Computed values

compound  case  theory  length of the new Si-Si bond in the product [Å]  length of the new Si-H bond in the product [Å]
H-covered Si(111)  reaction SiHSiH3(g) + H* → SiH2(SiH3)* (insertion in a surface bond) at a surface Si atom, 1.15 nm² cell  r2SCAN+rVV10  2.35  1.49